{"formula": "CuAu-ordered GaSb₀.₅As₀.₅", "sg": "#115", "xc": "DFT-PBE", "GaSb–GaAs mixing energy (F4̄3m endmembers as reference) [meV per atom]": 28.13}